| Crystal | System | Method | Result |
|---|---|---|---|
| HCl on clean Ru(10-10) | coverage 1.09 per nm², reacted: split into Cl (on Ru) and H (on Ru), 1 Cl-H bond opened | vdW-DF2 | shortest bond from adsorbate Cl to surface Ru 2.49 Å |
| Cl₂ on unpassivated RuAl(110) | coverage 1.00 per nm², reacted: split into 2 × Cl (on Al and Ru), 1 Cl-Cl bond opened | r²SCAN+rVV10 | shortest bond from adsorbate Cl to surface Ru 2.46 Å; shortest bond from adsorbate Cl to surface Al 2.38 Å |